Si(100)-(2×1), with one Cl on each dimer atom, etch step (*Si)2(*SiCl)SiCl + H2O(g) + H2O(g) → (*Si)2(*SiCl)Si(OH) + HCl(g) + H2O(g) (H2O replacing Cl, with a second H2O as the proton's relay), 1.18 nm² cell by HSE06-D3(BJ)//r²SCAN+rVV10 with a CCSD(T) cluster correction (remark: not checked against measurements) => total binding energy of the two coadsorbed reactants relative to the free molecules and surface (negative if bound) -0.25 eV, energy of the separated products relative to the separated reactants 0.14 eV, reaction energy from separated reactants to adsorbed products -0.47 eV, energy cost of releasing both volatile products from the surface into the gas phase 0.62 eV
initially bare amorphous HfO2, after adsorbing 2.5 HF per nm², 1.20 nm² cell by RPBE//r²SCAN+rVV10 (remark: a rebuilt layer, which a real surface needn't reach; one patch of a glass that a learned potential made) => shift of the vacuum level from the unmodified surface, relative to the potential deep in the slab -0.61 eV
amorphous InGaZnO4 quenched at 270 K/ps, O atom (bonded to 2 In, 1 Ga and 1 Zn; 3.60 Å from the defect) at interstitial H (charge -1; as a hydroxyl; nearest metals Zn at 2.4 Å, Zn at 2.4 Å, In at 2.5 Å, Ga at 2.6 Å and In at 2.6 Å) by HSE06 on r²SCAN geometries (remark: such values missed their lab check; a learned potential made the glass; metals trap two of the electrons, and in HSE06 such forms are almost never as stable as charge +1) => ¹⁷O quadrupolar coupling constant C_Q -3.48 MHz
reaction Al(C2H5)(Cp)* → Al(C2H5)* + (Cp)* on Al-terminated Al3Ti(110) by harmonic transition-state theory on rev-vdW-DF2 (remark: this method missed its lab check on barriers; the saddle has no imaginary mode on a rigid slab) => decadic logarithm of the forward rate coefficient in s⁻¹ at 200 °C 10.4, decadic logarithm of the forward rate coefficient in s⁻¹ at 300 °C 10.8, decadic logarithm of the forward rate coefficient in s⁻¹ at 400 °C 11.0, log10 of the backward rate constant in site⁻¹ s⁻¹ at 300 °C and unit coverages 9.1
O3 adsorbed on Ir(111) already carrying 9.7 O adatoms per square nanometre, 1.03 nm² cell by optB88-vdW//rev-vdW-DF2 (remark: the same calculation in rev-vdW-DF2 missed its lab check on clean surfaces; the layer rearranges into a higher form than its reference, and a lower one may exist; it may split as it lands; the search may have missed a lower arrangement of the layer) => adsorption energy E_ads (negative = bound) -1.63 eV
the first transition state in the aqueous cleavage of the Ge-O bond of GeCl2(OH)-OGeH3 (a cluster model of GeO2) by F⁻, 3 further explicit waters, etchant at 1 mol/L, associative path; at this point: Ge-F forms by B3LYP-D4/C-PCM => distance between the central Ge and the leaving O 1.753 Å, magnitude of the imaginary vibrational frequency 103 cm-1, Ge···F distance for the bond being formed 2.629 Å, attack angle relative to the bond to the leaving group 80 deg
surface of dried amorphous SiO2, with exposed Si atoms under strain and 1.4 free OH per square nanometre, O atom (in C3H5O2; bonded to C) of reacted EtCOOH (split into C3H5O2 (on Si) and H (on O)), coverage 0.69 per nm² by PBEsol ΔSCF on r²SCAN+rVV10 geometries (remark: not checked against measurements; one small patch, and a learned potential made the glass; the surface is metastable, as it has a lower form; other products may be lower) => core-level O 1s binding-energy shift (relative to O bonded to C in gaseous EtCOOH) -0.08 eV
orthorhombic (Pca2_1) Hf0.5Zr0.5O2(001) ferroelectric capacitor with Mo(110) electrodes at zero bias, 8 cation planes thick, ordered alloy, bcc Mo strained to fit the film, abrupt single-domain model, polarization counted from cubic fluorite, with Ti in place of all the outermost cations at its top interface, polarized toward the top interface by RPBE on r²SCAN+rVV10 geometries (remark: not checked against measurements) => ΔΦ_Bn (top interface, vs. stoichiometric interface) 0.55 eV
the reaction Al(CH3CH(CH2)CH3)(Me-amd)* → Al(Me-amd)* + CH3CH(CH2)CH3* on Al-terminated θ-CuAl2(001), Me-amd: N,N'-dimethylacetamidinate by RPBE//rev-vdW-DF2 => transition-state energy relative to the adsorbed reactant 0.79 eV
H⁺ fragment ion production via e⁻ + PHCl → PCl + H⁺ + 2e⁻ in the gas phase by CCSD(T)//ωB97X-D3(BJ) (remark: not checked against measurements) => thermochemical onset at 0 K 16.62 eV
GaN (wurtzite), Gd content 8.33% of cation sites, (0001) film at 0% biaxial strain, one quasi-random Ga44Gd4N48 cell by r²SCAN+rVV10 => mean Born effective charge of Ga, ⊥ c 2.66 e, Z*_33(Ga), mean, with axis 3 along c 2.78 e, mean Born effective charge of Gd, ⊥ c 3.18 e, Z*_33(Gd), mean, with axis 3 along c 3.47 e, mean Born effective charge of N, ⊥ c -2.71 e, Z*_33(N), mean, with axis 3 along c -2.84 e
gaseous InMe2(dmp)⁺, doublet, cation of: (3-dimethylaminopropyl)dimethylindium (DADI) by ωB97X-D3(BJ) => shortest centre–ligand In–C bond distance 2.112 Å, max. central atom-ligand distance d(In-C) 2.592 Å, R_In–N 2.310 Å, minimum bond angle θ(C–In–C) 98 deg, largest C–In–C bond angle 149 deg, smallest C–In–N bond angle 78 deg